First-principles data

CH₄N₂S (P4̄2₁m)
functional: r2SCAN meta-GGA
reciprocal of the direction-averaged inverse hole effective mass: 2.291 mₑ

Au1 Ga1 S2 (P4₂/m)
functional: DFT (PBEsol)
remark: doubtful
reciprocal of the direction-averaged inverse hole effective mass: 0.926 mₑ

ordered AlSe₀.₅S₀.₅, sheet
functional: r2SCAN meta-GGA
reciprocal of the direction-averaged inverse hole effective mass: 2.623 mₑ

Hf2 S1 Se5 Sn1 (P3m1), (0001)-plane biaxial strain: -1%
functional: r²SCAN+D3(BJ)
reciprocal of the direction-averaged inverse hole effective mass: 0.297 mₑ
E(ε) − E(0): 2.517 meV per atom
average of the two in-plane principal stresses (tension taken as positive): -1.572 GPa

MgCd3Zn2Se6 (Cm), -1% biaxial strain in the (001) plane
functional: r2SCAN meta-GGA
reciprocal of the direction-averaged inverse hole effective mass: 0.366 mₑ
E(ε) − E(0): 1.302 meV per atom
average of the two in-plane principal stresses (tension taken as positive): -0.712 GPa

N (P42/mnm)
functional: vdW-DF3-opt1
reciprocal of the direction-averaged inverse hole effective mass: 4.579 mₑ

Ta2NbSbO10 (Pm), +1.5% biaxial strain in the (010) plane
functional: rev-vdW-DF2
remark: doubtful
reciprocal of the direction-averaged inverse hole effective mass: 4.847 mₑ

Lu1 O6 Sb1 Zn2 (R3)
functional: WC
reciprocal of the direction-averaged inverse hole effective mass: 2.472 mₑ